## the reaction Zr(CH3CH(CH2)CH3)F3* + H* → ZrF3* + CH3CH(CH3)CH3* on Al-terminated D023-ZrAl3(110)
RPBE//rev-vdW-DF2 results
barrier height from the separately adsorbed reactants: 1.10 eV

## Ni(tmeda)Cl$_2$* + Al(CH$_3$)$_3$* -> Ni(tmeda)Cl* + Al(CH$_3$)$_3$Cl* on the Al-terminated (10-11) surface of Ni$_2$Al$_3$, tmeda: tetramethylethylenediamine
RPBE//rev-vdW-DF2 results
remark: only an estimate, as no saddle converged
barrier height from the separately adsorbed reactants: 0.56 eV

## the reaction HI* + Cl* → HCl* + I* on Ir(111) precovered with 7.8 Cl per nm², 1.03 nm² cell
optB88-vdW//rev-vdW-DF2 results
remark: the same calculation in rev-vdW-DF2 missed its lab check on clean surfaces' barriers; the layer rearranges into a higher form than its reference, and a lower one may exist; the barrier may be too high, as the path starts above the reactants' lowest state; the search may have missed a lower arrangement of the layer
barrier height from the separately adsorbed reactants: 1.08 eV
reverse E$_a$ relative to isolated adsorbed products: 1.82 eV

## reaction PtF6* + H* → PtF5* + HF* on Si-terminated PtSi(011) (axes b < a < c) precovered with 2.5 H per nm², 1.58 nm² cell
r2SCAN+rVV10//rev-vdW-DF2 results
remark: the same calculation in rev-vdW-DF2 missed its lab check on clean surfaces' barriers; it may split as it lands; a lower path, on which other bonds change too, may exist; the path may rise further; only an estimate, as no saddle converged; further bonds break past the saddle
barrier height from the separately adsorbed reactants: 1.30 eV

## WCl$_6$(a) + AlH$_3$(a) → WCl$_5$(a) + AlH$_3$Cl(a) on a W(110) surface
RPBE//rev-vdW-DF2 results
remark: close to its periodic image, so may depend on the cell's size; the path may rise further; only an estimate, as no saddle converged; further bonds break past the saddle
barrier height from the separately adsorbed reactants: 0.76 eV

## the reaction HfI4* + SiCl3* → HfI3* + SiCl3I* on Si-terminated HfSi(210) (axes b < c < a)
r2SCAN+rVV10//rev-vdW-DF2 results
remark: the same calculation in rev-vdW-DF2 missed its lab check; close to its periodic image, so may depend on the cell's size; the barrier may be too low, as DFT didn't follow the whole path; a much lower path may exist
barrier height from the separately adsorbed reactants: 1.80 eV

## the reaction Co(tmeda)Cl* + Al(CH3)3Cl* → Co(tmeda)(CH3)Cl* + Al(CH3)2Cl* on Co(0001), tmeda: tetramethylethylenediamine
r2SCAN+rVV10//rev-vdW-DF2 results
remark: the same calculation in rev-vdW-DF2 missed its lab check; a pose with a barely broken bond is lower; a bond is so stretched that an adsorbate may be little more than its pieces; its magnetic state may differ from rev-vdW-DF2's; the barrier may be far too high, as the path may not begin at the reactant's lowest pose; the path's real top is probably higher; only an estimate, as no saddle converged; a reactant or product has no intact minimum
barrier height from the separately adsorbed reactants: 0.96 eV

## the reaction MoBr4* + Si* → MoBr3* + SiBr* on Si-terminated tetragonal MoSi2(112) precovered with 16.9 Si per nm², 1.24 nm² cell
RPBE//rev-vdW-DF2 results
remark: the surface itself rearranges; the layer rearranges into a lower form than its reference; an adsorbed state may be short-lived; the layer has a lower arrangement that the search missed
barrier height from the separately adsorbed reactants: 0.06 eV